First-principles data

With r2SCAN+rVV10 + harmonic transition-state theory on rescaled rev-vdW-DF2 geometries and vibrations, we obtain for inward fluorine diffusion at TiSi₂(111) (C54 phase, Si-terminated) (axes a < b < c, the most weakly bound atom of an adsorbed layer of 4.4 F atoms/nm² (3 per cell), with the others left on the surface, from its most stable site up to 2.15 Å deep to that 2.15 to 4.3 Å deep) (remark: not checked against measurements; the clean surface is partly reconstructed; a lower route may have been missed) a log₁₀ k (T = 200 °C, k in s⁻¹) of 8.6, a log₁₀ k (T = 300 °C, k in s⁻¹) of 9.3 and a log₁₀ k (T = 400 °C, k in s⁻¹) of 9.9.

With r2SCAN+rVV10 + harmonic transition-state theory on rescaled rev-vdW-DF2 geometries and vibrations, we obtain for out-diffusion of N at the tetragonal MoSi₂(112) surface with Si termination (least tightly bound of 4 adsorbed N per cell (4.8 per nm²), returning to its most stable surface site from its most stable site up to 2.15 Å below, with the others kept on the surface) (remark: not checked against measurements) a log₁₀ k (T = 200 °C, k in s⁻¹) of 8.5, a log₁₀ k (T = 300 °C, k in s⁻¹) of 9.3 and a log₁₀ k (T = 400 °C, k in s⁻¹) of 9.9.

Calculations on the gas-phase reaction Al(CH3CH(CH2)CH3)2(Me-amd) → Al(CH3CH(CH2)CH3)(Me-amd)(CH3) + CH3CHCH2 (Me-amd: N,N'-dimethylacetamidinate) with transition-state theory on PBE0-D3(BJ) with Lindemann falloff (remark: the same calculation in ωB97M-V missed its lab check on main-group rates) yield a log10 of the rate coefficient in s⁻¹ at 300 °C with N₂ as bath gas at 100 Pa of -6.8.

Calculations on the gas-phase reaction CH3CH(CH3)CHC(CH3)CH3 → Hdmpd + H2 (Hdmpd: 2,4-dimethyl-1,3-pentadiene) with transition-state theory on CCSD(T)//PBE0-D3(BJ) with Lindemann falloff (remark: the same calculation in ωB97M-V missed its lab check on main-group rates) yield a log10 of the rate coefficient in s⁻¹ at 300 °C with N₂ as bath gas at 100 Pa of -12.0.